First-principles data

As measured, SiS2 (Ibam) has a density of 2.02 g/cm³ (298 K).
Task: estimate the PBE+D3(BJ) result for SiS2 (space group Pa-3).
Answer: density 3.341 g/cm³, mean distance to the nearest neighbour 2.324 Å, lattice constant a 5.681 Å and shortest distance from Si to another atom 2.324 Å

Task: estimate the PBE+U result for orthorhombic FeGaF5 (space group Cmcm, #63).
Answer: volume 13 Å³ per atom

Q: What does PBE+D3(BJ) give for 1T-HfSe2?
A: The elastic constant C33 is 47.72 GPa and the elastic constant C44 is 14.72 GPa.

Task: estimate the PW91 result for orthorhombic FeNbO4 (space group Cmmm, #65) (remark: not the ground state).
Answer: magnetic moment 0.8 μB per atom

Q: What does PET-OMat-S (machine-learned potential) give for trigonal InAl2P2As (space group P3m1, #156) (remark: without LO-TO splitting)?
A: The highest zone-center phonon is 409 cm⁻¹.

Q: What does DFT (PBE) give for rhombohedral ScAlO3 (space group R3, #146) (71% unlike-species pairs, R3 ordering) (remark: doubtful)?
A: The electron effective mass is 1.67 electron masses.

Task: estimate the DFT-LDA result for trigonal W2ZrS6 (space group P3m1, #156) (remark: doubtful).
Answer: density of states within about 0.2 eV of the Fermi level 0.131 states/eV per atom

Task: estimate the r2SCAN meta-GGA result for rhombohedral YScIn2N4 (space group R-3m, #166) (-1.5% [11-20] uniaxial strain).
Answer: lattice constant a 3.339 Å, lattice constant c 31.88 Å, density 6.860 g/cm³, mean distance to the nearest neighbour 2.309 Å, shortest distance from In to its first shell of neighbours 2.327 Å and longest distance from In to its first shell of neighbours 2.377 Å

Task: estimate the TPSS result for rhombohedral ZnGeO3 (space group R3c, #161) (lattice parameters set to ZnSnO3 values).
Answer: calculated smallest direct gap 0.332 eV

Q: What does PBE+D3(BJ) give for WMoSe3Te (space group P3m1) (at 1.5 GPa)?
A: The volume is 20 Å³ per atom.

Task: estimate the PW91 result for trigonal CSi5 (space group P3m1, #156).
Answer: calculated band gap 0.0 eV

Q: What does r2SCAN meta-GGA give for L21 TiCo2Sn?
A: The mean Fermi velocity is 4.449 10⁵ m/s, the shear modulus (Hill average) is 91.34 GPa, the Young's modulus (Hill average) is 232.7 GPa, the elastic constant C11 is 259.6 GPa, the elastic constant C12 is 127.7 GPa and the elastic constant C44 is 113.6 GPa.

Q: What does DFT (PBEsol) give for MgSnO3 (space group R32) (-2.4% uniaxial strain along [11-20])?
A: The energy relative to the unstrained cell is 4.365 meV/atom and the uniaxial stress, positive in tension is -4.868 GPa.

Task: estimate the PET-MAD-S 1.6+D3(BJ) (machine-learned potential) result for trigonal InGa2Al3N6 (space group P3m1, #156) (-1% [0001] uniaxial strain).
Answer: energy relative to the unstrained cell 1.114 meV/atom and uniaxial stress, positive in tension -3.158 GPa

Q: What does DFT-LDA give for cubic Tl2SnCl6 (space group Fm-3m, #225) (ε_biax = -3.6% in the (001) plane)?
A: The energy relative to the unstrained cell is 12.33 meV/atom and the mean in-plane stress, positive in tension is -2.577 GPa.

Task: estimate the GFN1-xTB (tight binding) result for trigonal InGa2P3 (space group P3m1, #156) (ε_biax = -1.2% in the (11-20) plane).
Answer: lowest optical phonon at the zone centre (negative if imaginary) 48.50 cm⁻¹